DFT results

monoclinic InGaZnO4 (P2/m), O(i) defect, Ga and Zn ordered in rows, charge +1, spin 1/2, about Cs symmetry, nucleus: In with 6 O at 2.12 to 2.31 Å, 2.31 Å from the atom with the most spin by HSE06 (remark: the state is in doubt; the isotropic part lacks core polarization) => indium-115 isotropic HFC constant -17.1 MHz, axial hyperfine parameter b for indium-115 (with A∥ = a + 2b) -0.63 MHz
bixbyite In2O3 (Ia-3), Ga(In) defect, charge +1, spin 1/2, on the In site with 6 O at a mean 2.18 Å, about C1 symmetry, nucleus: In with 5 O at 2.09 to 2.19 Å, 2.54 Å from the atom with the most spin by r2SCAN on HSE06 geometries (remark: the isotropic part lacks core polarization) => indium-115 isotropic HFC constant -200 MHz, axial hyperfine parameter b for indium-115 (with A∥ = a + 2b) -1.71 MHz